Calculated properties

wurtzite-derived orthorhombic ZnSnN$_2$ [Pna2$_1$]
functional: PET-OMat-S (machine-learned potential)
ΔH$_f$: -0.02 eV/atom

La2FeAlO6 [R-3]
functional: CHGNet 0.3.0 (machine-learned potential)
V/N: 11.8 A^3/atom

hexagonal CsBa$_2$PI$_2$ [P$\bar{6}$m2]
functional: GW (G0W0 from LDA)
calculated smallest direct gap: 2.268 eV

cuprite-type Ag$_2$O
functional: PET-OMat-S (machine-learned potential)
lowest zone-center optical phonon frequency (negative if imaginary): 29.05 cm-1